Computed values

According to r2SCAN+U, ZrMoO4 in P2/c has a V/N of 12.1 Å^3/atom.